Simulation summary

Within r²SCAN, alpha-calcium zinc phosphate is found to have a static dielectric constant κ of 7.4.
Within r²SCAN, ClGa3Na4O12Si3 (space group P-43n, No. 218) is found to have a static dielectric constant κ of 5.2.
δ-lanthanum metaborate was studied in r²SCAN, where its static dielectric constant κ equals 14.0.
I4STl6 (space group P4/mnc, No. 128) was studied in r2SCAN and r2SCAN+rVV10, where its static dielectric constant κ equals 17.7.
AlGaNiO4 (space group Imma, No. 74) was studied in r2SCAN+U and HSE06, where its static dielectric constant κ equals 9.1.
Within r²SCAN, SrGa2(P2O7)2 (space group P-1) is found to have a static dielectric constant κ of 8.8.
Within r²SCAN, LaN4Sr2Ta (space group Pmn21, No. 31) is found to have a static dielectric constant κ of 13.2.
BaCa2S4Sr (space group Imma, No. 74) was studied in r2SCAN and r2SCAN+rVV10, where its static dielectric constant κ equals 11.4.
CdHK2S4Sb (space group P-1, No. 2) was studied in r2SCAN and r2SCAN+rVV10, where its static dielectric constant κ equals 8.0.
BaCo2V2O8 (barium cobalt vanadate) (space group R-3, No. 148) was studied in r2SCAN+U and HSE06, where its static dielectric constant κ equals 11.1.
Within r²SCAN, Be3Cd4O12SeSi3 (space group P-43n, No. 218) is found to have a static dielectric constant κ of 7.7.
Within r²SCAN, Ca3H2Sn (space group Cmcm, No. 63) is found to have a static dielectric constant κ of 23.0.